First-principles data

near-interface Sn_Ga plus H in an a-HfO₂/a-InGa₃Zn₂O₈ stack, 1.4 Å into the amorphous InGa3Zn2O8 from interface 1 | HSE06 (remark: one site in one model; includes a wider rearrangement of the stack; the passivant doesn't stay bonded at the defect; not checked against measurements) | binding energy versus interstitial H 4.9 Å into amorphous InGa₃Zn₂O₈, positive if bound, p-type limit with EF at the a-InGa₃Zn₂O₈ VBM: 0.40 eV | hydrogen binding energy with respect to interstitial H 4.9 Å into amorphous InGa₃Zn₂O₈ (positive = bound), Fermi level at the conduction-band minimum of amorphous InGa₃Zn₂O₈: 0.40 eV